Computed values

* Cd2SeTe(110) covered by Ag: r²SCAN with HSE06 band edges (remark: this method failed a lab check: a barrier's change between two contacts on one III–V crystal; this method failed a lab check: a barrier's change between two nitrides or other such compounds on Si or Ge) n-SBH 0.0871 eV, p-SBH 1.01 eV
* P63/mmc Ru(0001) on Fm-3m NaI(100): r²SCAN+rVV10 with HSE06 band edges (remark: this method failed a lab check: a barrier's change between two metals on one substrate) n-SBH 1.53 eV, p-SBH 2.94 eV
* ZnS(110) covered by TaC: r²SCAN with HSE06 band edges (remark: this method failed a lab check: a barrier's change between two contacts on one III–V crystal; this method failed a lab check: a barrier's change between two nitrides or other such compounds on Si or Ge) n-SBH 1.13 eV, p-SBH 2.23 eV
* film of SrPd2(110) (Fd-3m) on CaTiO3(001) (Pnma): r²SCAN+rVV10 with HSE06 band edges (remark: this method failed a lab check: a barrier's change between two metals on one substrate) n-SBH 0.200 eV, p-SBH 3.73 eV
* film of Tm(10-10) (P6_3/mmc) on CaS(100) (Fm-3m): r²SCAN+rVV10 with HSE06 band edges (remark: this method failed a lab check: a barrier's change between two metals on one substrate; 4f levels left out) n-SBH 0.225 eV, p-SBH 3.17 eV
* interface between Ni(001) and B-type pentoxide-structured Nb2O5(100): r²SCAN+rVV10 with HSE06 band edges n-SBH 0.446 eV
* amorphous Si0.8Sr0.2O1.8 on GaN: r²SCAN with hybrid band edges (remark: a learned potential made the glass; this method failed a lab check: barrier for electrons) conduction band offset of the insulator with respect to the semiconductor 3.20 eV
* film of Au(110) (Fm-3m) on NiFe2O4(100) (Imma) [spinel (110)]: r²SCAN+rVV10 with HSE06 band edges (remark: this method failed a lab check: a barrier's change between two metals on one substrate) n-SBH 1.06 eV, p-SBH 1.45 eV
* film of ScB12(100) (Fm-3m) on K2Se3(010) (Cmc2_1): r²SCAN+rVV10 with HSE06 band edges (remark: this method failed a lab check: a barrier's change between two metals on one substrate) n-SBH 0.121 eV, p-SBH 1.36 eV
* film of MoSi2(001) (I4/mmm) on AlN(10-10) (P6_3mc): r²SCAN+rVV10 with HSE06 band edges (remark: this method failed a lab check: a barrier's change between two metals on one substrate) n-SBH 2.34 eV, p-SBH 3.30 eV
* film of Ni3Se2(01-12) (R32) on CuAlS2(110) (I-42d): r²SCAN+rVV10 with HSE06 band edges (remark: this method failed a lab check: a barrier's change between two metals on one substrate) n-SBH 2.04 eV, p-SBH 1.10 eV
* BeTe(001) covered by Re: r²SCAN with HSE06 band edges (remark: this method failed a lab check: a barrier's change between two contacts on one III–V crystal; this method failed a lab check: a barrier's change between two nitrides or other such compounds on Si or Ge) n-SBH 2.28 eV, p-SBH 0.132 eV